First-principles data

compound	space group	case	method	energy released upon reaction with solid Ni [eV per Ni atom]	mass of Ni taken up in step 1 relative to initial sample mass [%]
Zr5GeSb3	P6_3/mcm, no. 193	species: Ni, start: crystal	r2SCAN	0.47	17.9